Computed values

Q: What does r2SCAN molecular dynamics give for one impact of a neutral 50 eV Ar atom on p(2×2)-reconstructed clean Si(100) with buckled dimers (incident at 55° from the normal, on a line that passes 0.80 Å from Si at the top and 1.31 Å from Si 1.4 Å below the top, slab at 0 K, depths below the host's highest atom, negative above it) (remark: one trajectory, not a mean)?
A: The ΔE_pot at 0.8 fs is -0.02 eV, the ΔE_pot at 5 fs is 0.16 eV, the ΔE_pot at 9.2 fs is 1.04 eV, the ΔE_pot at 13.5 fs is 3.48 eV, the ΔE_pot at 18 fs is 11.54 eV and the ΔE_pot at 19 fs is 13.02 eV.

Task: estimate the r2SCAN molecular dynamics result for one impact of a neutral 4 eV Xe atom on bare Pt(111) (incident at 45° from the normal, on a line that passes 1.69 Å from Pt at the top and 0.41 Å from Pt at the top, slab at 0 K, depths below the host's highest atom, negative above it) (remark: one trajectory, not a mean).
Answer: ΔE_pot at 143 fs 1.23 eV, ΔE_pot at 179 fs 0.97 eV, ΔE_pot at 245 fs 0.66 eV, ΔE_pot at 305 fs 0.49 eV, ΔE_pot at 365 fs 0.46 eV and ΔE_pot at 425 fs 0.49 eV

Q: What does r2SCAN molecular dynamics give for one impact of a neutral 15 eV He atom on pristine tungsten (100) surface (incidence: normal, impact parameters: 1.63 Å (first-layer W) and 1.06 Å (W, 1.5 Å deep), slab temperature: 0 K, depth origin: topmost host atom, positive downward) (remark: one trajectory, not a mean)?
A: The ΔE_pot at 16.3 fs is 9.08 eV, the ΔE_pot at 20 fs is 7.27 eV, the ΔE_pot at 23.6 fs is 13.02 eV, the ΔE_pot at 32.7 fs is 10.19 eV, the ΔE_pot at 69 fs is 10.24 eV and the ΔE_pot at 100.7 fs is 8.50 eV.

Task: estimate the r2SCAN molecular dynamics result for the recoil ejection of CH3 from the surface of amorphous SiO2 with 4.1 Si-CH3 per nm² (4.993 eV center-of-mass recoil of CH₃ along the outward normal, with its C atom 0.82 Å below the highest atom and 1 C-Si bond to the substrate, cell area 1.45 nm², T = 0 K, one trajectory) (remark: a learned potential made the glass).
Answer: ΔE_pot at 6.85 fs 1.17 eV, ΔE_pot at 14.71 fs 2.52 eV, ΔE_pot at 26.71 fs 3.68 eV and ΔE_pot at 43.21 fs 4.10 eV